Simulation summary

Ru(C2H5)Cp(CO)2 adsorbed on Ru(0001) precovered with 5.0 C2H5 per nm², cell cross-section 1.59 nm^2 by rev-vdW-DF2 (remark: the search may have missed a lower arrangement of the layer; a rough estimate, and no saddle; the path's top lies elsewhere) → energy required to push the molecule through the adsorbed layer, relative to the gas 0.67 eV
Si2H6 adsorbed on Si-terminated C54-TiSi2(111) precovered with 4.4 CH3CH(CH3)O per nm², 1.36 nm² cell by RPBE//rev-vdW-DF2 (remark: the search may have missed a lower arrangement of the layer; a rough estimate, and no saddle) → energy required to push the molecule through the adsorbed layer, relative to the gas 1.54 eV